Calculations on a single Ir adatom on Ir(111) with the in-plane lattice expanded by 3% in both directions with transition-state theory on RPBE with r2SCAN+rVV10's prefactor (remark: not checked against measurements) yield a rate per path of hopping in the easiest direction (25 °C) of 9.1 s⁻¹, a rate per path of hopping in the easiest direction (100 °C) of 1900 s⁻¹, a rate per path of hopping in the easiest direction (250 °C) of 860000 s⁻¹ and a rate per path of hopping in the easiest direction (400 °C) of 2.5e+07 s⁻¹.
With transition-state theory on PBEsol with r2SCAN+rVV10's prefactor, we obtain for a single Ag adatom on the Ag(100) surface (remark: the same calculation in r2SCAN+rVV10 missed its lab check on barriers) a rate per path of hopping in the easiest direction (25 °C) of 740 s⁻¹, a rate per path of hopping in the easiest direction (100 °C) of 61000 s⁻¹, a rate per path of hopping in the easiest direction (250 °C) of 9.3e+06 s⁻¹ and a rate per path of hopping in the easiest direction (400 °C) of 1.5e+08 s⁻¹.